GGA-PBEsol run on TaNbCo6 (P4/mmm), +0.8% biaxial strain in the (001) plane finished: cell parameter a = 5.122 angstrom, lattice constant c = 3.568 angstrom, calculated density = 11.13 g/cm3, mean NN distance = 2.540 angstrom, shortest Nb nearest-neighbour distance = 2.539 angstrom, first-shell Nb bond distance (max.) = 2.561 angstrom
GGA-PBE run on Al4P3As (R-3m) finished: calculated E_gap = 0.00 eV
GGA-PBEsol run on Al4PAs3 (Pmm2), (001) biaxial strain, ε = -0.8% finished: first-shell P bond distance (max.) = 2.390 angstrom, strain perpendicular to the (001) plane = 0.812 %
GGA-PBEsol run on MoSSe, nanosheet (remark: doubtful) finished: electron affinity = 4.32 eV
AM05 run on scandium zinc aluminum oxide (ScZnAlO4) (R3m) (remark: doubtful) finished: harmonic mean of the directional hole effective masses = 1.787 mₑ
PET-MAD-S 1.6 (machine-learned potential) run on scandium gallium nitride (Sc2GaN3) (C2/m), -3% axial strain along [100] at fixed cross-section finished: energy difference ΔE with respect to the unstrained lattice = 13.83 meV/atom, tension-positive uniaxial stress = -14.12 GPa
HSE06@PBE run on In2AlP2As (P3m1), at 1.5 GPa finished: calculated E_gap = 1.45 eV
GGA-PBEsol run on strontium lead titanium oxide (SrPbTi2O6) (Fm-3m) finished: cell parameter a = 7.823 angstrom, calculated density = 6.750 g/cm3, mean NN distance = 2.118 angstrom, shortest O nearest-neighbour distance = 1.956 angstrom, first-shell O bond distance (max.) = 1.956 angstrom
LDA run on antiperovskite Ti3AlN, at 3 GPa finished: average volume per atom = 13.1 Å³ per atom
LDA run on lithium hafnium molybdenum oxide (Li2HfMoO6) (R-3) finished: static k value = 73.8
rev-vdW-DF2 run on lithium niobium selenide (Li2NbSe2) (P-4m2), P-4m2-type order, 33% pairs of dissimilar atoms finished: density of electronic states g(E) within roughly 0.4 eV on either side of the Fermi level = 0.800 states/eV per atom, energy relative to the P-4m2 ordering with 67% unlike pairs = 17.61 meV/atom
PET-OMat-S+D3(BJ) (machine-learned potential) run on In2Al2BAs5 (Cm), under biaxial strain of -3% in the (001) plane, other dimensions fixed finished: energy difference ΔE with respect to the unstrained lattice = 21.48 meV/atom, average in-plane normal stress (+ tensile, − compressive) = -5.392 GPa